First-principles data

single Zn adatom on α-cristobalite SiO$_{2}$(101) with 4.9 F per nm², before reaction with the surface / rev-vdW-DF2 (remark: the same calculation in r2SCAN+rVV10 missed its lab check) / energy released on adsorbing a free atom from vacuum (positive if exothermic) 0.11 eV
individual palladium atom on otherwise adsorbate-free silicon (100) with rows of buckled dimers forming a p(2×2) structure, before reaction with the surface / DFT-PBEsol (remark: the same calculation in r2SCAN+rVV10 missed its lab check; an atom lies within the surface; the intact adatom is only metastable) / energy released on adsorbing a free atom from vacuum (positive if exothermic) 4.61 eV
single Mg adatom on hydroxylated monoclinic HfO2(-111), with 2.3 terminal OH and 2.3 bridging OH per nm², before reaction with the surface / DFT-PBEsol (remark: the same calculation in r2SCAN+rVV10 missed its lab check) / energy released on adsorbing a free atom from vacuum (positive if exothermic) 0.65 eV
single Pt atom adsorbed on W(110) precovered with a (2×1) half monolayer of O in threefold hollows, before reaction with the surface / DFT-PBEsol (remark: the same calculation in r2SCAN+rVV10 missed its lab check; the program warned about an electronic state) / energy released on adsorbing a free atom from vacuum (positive if exothermic) 6.02 eV
a single Sb adatom on bare MgO(100), unreacted with the surface / r2SCAN+rVV10 (remark: this method missed its lab check) / energy released on adsorbing a free atom from vacuum (positive if exothermic) 0.68 eV
individual magnesium atom on otherwise adsorbate-free germanium (100) with rows of buckled dimers forming a p(2×2) structure, before reaction with the surface / HSE06+D3(BJ)//r2SCAN+rVV10 (remark: the same calculation in r2SCAN+rVV10 missed its lab check) / energy released on adsorbing a free atom from vacuum (positive if exothermic) 1.76 eV
individual tin adatom on the surface of monolayer 1T-HfS$_{2}$, before reaction with the surface / DFT-PBEsol (remark: the same calculation in r2SCAN+rVV10 missed its lab check; the program warned about an electronic state) / energy released on adsorbing a free atom from vacuum (positive if exothermic) 2.68 eV